| crystal | system | method | remark | result |
|---|---|---|---|---|
| InGaZnO4 (R3m) doped with tin to 4.9×10²⁰ atoms/cm³ (4% of the zinc sites) | crystalline, separate Ga and Zn layers, periodic dopants (q = 0), undoped r2SCAN cell, w/o SOC | TASK on r2SCAN geometries | not checked against measurements | impurity scattering potential for electrons (rms matrix element times cell volume) at q = 0.50 Å⁻¹ and 0.80 eV from the conduction band edge 290 eV Å³ |
| InP (space group F-43m) doped with Y to 1.2×10²¹ cm⁻³ (6.25% substitution of In) | ordered neutral dopants, r2SCAN+rVV10 lattice parameters of the pristine host, spin-orbit coupling neglected | HSE06 on r2SCAN geometries | not checked against measurements | impurity scattering potential for electrons (rms matrix element times cell volume) at q = 1.07 Å⁻¹ and 0.81 eV from the conduction band edge 81 eV Å³ |
| 3C-SiC (space group F-43m) with 1.56% of the Si atoms replaced by V (7.6×10²⁰ cm⁻³) | without spin-orbit coupling, r2SCAN cell size and shape kept as before doping, periodically spaced neutral dopants, local point group -42m | TASK on r2SCAN geometries | not checked against measurements; another form is close in energy, and other methods may prefer it | impurity scattering potential for electrons (rms matrix element times cell volume) at q = 1.44 Å⁻¹ and 0.00 eV from the conduction band edge 3 eV Å³ |
| hafnium-doped rutile GeO2 (P42/mnm), 6.25% Ge-site substitution, 2.2×10²¹ cm⁻³ | periodic dopants in the neutral charge state, lattice vectors of the r2SCAN-relaxed undoped host, spin-orbit effects omitted | LAK on r2SCAN geometries | not checked against measurements | impurity scattering potential for electrons (rms matrix element times cell volume) at q = 0.90 Å⁻¹ and 1.89 eV from the conduction band edge 19 eV Å³ |
| InGaZnO4 (R3m) doped with niobium to 7.7×10²⁰ atoms/cm³ (6.25% of the indium sites) | Ga and Zn in separate layers, periodic neutral dopants, undoped r2SCAN lattice, site symmetry 3m, no SOC | TASK on r2SCAN geometries | not checked against measurements; another form is close in energy, and other methods may prefer it; dopant states pin the Fermi level, so the carrier count is an estimate | impurity scattering potential for electrons (rms matrix element times cell volume) at q = 0.60 Å⁻¹ and 1.09 eV from the conduction band edge 59 eV Å³ |
| Y-substituted β-Ga2O3 (C2/m, Y on Ga sites, Y/(Y+Ga) = 8.33 at.%, 3.2×10²¹ cm⁻³) | periodic supercell, dopant charge state q = 0, site next to 6 O, undoped r2SCAN cell parameters, SOC not included | TASK on r2SCAN geometries | not checked against measurements | impurity scattering potential for electrons (rms matrix element times cell volume) at q = 0.87 Å⁻¹ and 1.74 eV from the conduction band edge 33 eV Å³ |
| ZnO (P63mc) with As on 6.25% of the Zn sites (2.6×10²¹ cm⁻³) | periodic array of neutral dopants, at the undoped r2SCAN lattice, site symmetry m, no spin-orbit coupling | HSE06 on r2SCAN geometries | not checked against measurements | impurity scattering potential for electrons (rms matrix element times cell volume) at q = 0.60 Å⁻¹ and 1.05 eV from the conduction band edge 170 eV Å³ |
| cubic SrTiO3 (Pm-3m) with a 12.5% Ce fraction on the Ti sublattice (2.1×10²¹ cm⁻³) | periodic dopants in the neutral charge state, lattice vectors of the r2SCAN-relaxed undoped host, spin-orbit effects omitted | DFT-r2SCAN | not checked against measurements; forms that distort the whole host were lower | impurity scattering potential for electrons (rms matrix element times cell volume) at q = 0.80 Å⁻¹ and 0.09 eV from the conduction band edge 140 eV Å³ |
| cubic ZnS (F-43m) with a 6.25% Br fraction on the S sublattice (1.6×10²¹ cm⁻³) | periodic dopants in the neutral charge state, lattice vectors of the r2SCAN-relaxed undoped host, spin-orbit effects omitted | DFT-r2SCAN | not checked against measurements | impurity scattering potential for electrons (rms matrix element times cell volume) at q = 1.17 Å⁻¹ and 1.21 eV from the conduction band edge 12 eV Å³ |
| GaSb (space group F-43m) doped with Se to 1.1×10²¹ cm⁻³ (6.25% substitution of Sb) | ordered neutral dopants, r2SCAN+rVV10 lattice parameters of the pristine host, spin-orbit coupling neglected | HSE06 on r2SCAN geometries | not checked against measurements | impurity scattering potential for electrons (rms matrix element times cell volume) at q = 1.03 Å⁻¹ and 0.17 eV from the conduction band edge 98 eV Å³ |
| H_O-substituted α-Ga2O3 (R-3c) at an H fraction of 1.04% on the O site, 6.5×10²⁰ cm⁻³ | periodic dopants in the neutral charge state, lattice vectors of the r2SCAN-relaxed undoped host, spin-orbit effects omitted | LAK on r2SCAN geometries | not checked against measurements | impurity scattering potential for electrons (rms matrix element times cell volume) at q = 0.59 Å⁻¹ and 1.04 eV from the conduction band edge 200 eV Å³ |
| GaN (P63mc) with Hf on 6.25% of the Ga sites (2.7×10²¹ cm⁻³) | periodic array of neutral dopants, at the undoped r2SCAN lattice, no spin-orbit coupling | TASK on r2SCAN geometries | not checked against measurements | impurity scattering potential for electrons (rms matrix element times cell volume) at q = 0.61 Å⁻¹ and 1.21 eV from the conduction band edge 32 eV Å³ |
| ZnSe (space group F-43m) doped with 3.4×10²⁰ cm⁻³ Cl occupying 1.56% of the Se sublattice | periodic dopants in the neutral charge state, lattice vectors of the r2SCAN-relaxed undoped host, spin-orbit effects omitted | TASK on r2SCAN geometries | not checked against measurements | impurity scattering potential for electrons (rms matrix element times cell volume) at q = 0.48 Å⁻¹ and 0.94 eV from the conduction band edge 99 eV Å³ |
| cubic SrTiO3 (Pm-3m) with a 4.17% H fraction on the O sublattice (2.1×10²¹ cm⁻³) | periodic dopants in the neutral charge state, lattice vectors of the r2SCAN-relaxed undoped host, spin-orbit effects omitted | HSE06 on r2SCAN geometries | not checked against measurements | impurity scattering potential for electrons (rms matrix element times cell volume) at q = 0.80 Å⁻¹ and 0.09 eV from the conduction band edge 5 eV Å³ |
| BAs (space group F-43m) doped with Te to 1.1×10²¹ cm⁻³ (3.12% substitution of As) | periodic dopants in the neutral charge state, lattice vectors of the r2SCAN-relaxed undoped host, spin-orbit effects omitted | DFT-r2SCAN | not checked against measurements | impurity scattering potential for electrons (rms matrix element times cell volume) at q = 0.66 Å⁻¹ and 0.01 eV from the conduction band edge 27 eV Å³ |